Computed values

Task: estimate the LDA result for CsLi3S2 (P-3m1) (-2% biaxial strain in the (0001) plane).
Answer: calculated band-gap energy 2.49 eV

Q: What does GGA-PBEsol give for Ge2 Ti1 Zr1 (Pmmn, No. 59)?
A: The cell length a is 3.786 Å, the length of lattice vector b is 7.463 Å, the c lattice constant is 4.872 Å, the calculated density is 6.860 g/cc and the mean nearest-neighbour distance is 2.645 Å.

Q: What does LDA give for Ag1 In2 (C2/m, No. 12)?
A: The density of electronic states g(E) within roughly 0.2 eV on either side of the Fermi level is 0.362 states/eV per atom and the mean magnitude of the group velocity on the Fermi surface is 11.33 10⁵ m/s.

Task: estimate the PBE+rVV10L result for S1 Se1 Sn2 (Pmm2, No. 25) (under biaxial strain of +2% in the (001) plane, other dimensions fixed).
Answer: E_strained − E_unstrained 7.353 meV/atom and ⟨σ∥⟩ (tension positive) 2.200 GPa

Q: What does SevenNet-0 (machine-learned potential) give for As3 Ga2 In1 (Imm2, No. 44) (+3% strain applied along the [001] axis)?
A: The E_strained − E_unstrained is 3.505 meV/atom and the applied uniaxial stress (σ > 0 for tension) is 1.533 GPa.

As measured, SrSe (Fm-3m) has a density of 4.54 g/cm³ and a = 6.234 Å (rock-salt (B1)).
Q: What does GGA-PBEsol give for B1 SrSe?
A: The calculated density is 4.629 g/cc, the mean nearest-neighbour distance is 3.103 Å, the cell length a is 6.206 Å and the mean bond length between the Se site and its 6 nearest neighbours is 3.103 Å.

Task: estimate the GGA-PBEsol result for Ca2 K3 O6 Sb1 (Fddd, No. 70) (-2.4% strain applied along the [010] axis).
Answer: longest Ca–X distance (X = first-shell neighbor) 2.463 Å and mean lateral strain ε_lat 0.635 %

Task: estimate the GGA-PBE result for N2 Ta1 W1 (P3m1, No. 156).
Answer: cell volume per atom 12.6 Å3/atom